{"compound": "ZrTiPt", "space_group": "P4/nmm", "method": "MS2", "remark": "doubtful: it includes the strain energy of another functional's geometry", "formation energy [eV/atom]": -0.7}
{"compound": "CdHg2Zn3Te6", "space_group": "Pmm2", "method": "PET-OMat-S+D3(BJ) (machine-learned potential)", "formation energy [eV/atom]": -0.3}
{"compound": "ordered PtS1.75Te0.25", "space_group": "R3m", "method": "PBEsol", "formation energy [eV/atom]": -0.4}
{"compound": "Ga4Al2As5Sb", "space_group": "P3m1", "method": "PET-OMat-S (machine-learned potential)", "formation energy [eV/atom]": -0.3}
{"compound": "chalcopyrite BeSiAs2", "method": "rMS-RPBEl", "formation energy [eV/atom]": -0.3}
{"compound": "Hf5Ta3V4", "space_group": "I4mm", "method": "optB88-vdW", "remark": "doubtful: it includes the strain energy of another functional's geometry", "formation energy [eV/atom]": 0.1}
{"compound": "ordered IrGa0.5Al0.5", "space_group": "P4/mmm", "method": "PBEsol", "formation energy [eV/atom]": -0.7}
{"compound": "Y4Rh4PbSi3", "space_group": "I4mm", "method": "PBEsol", "formation energy [eV/atom]": -0.9}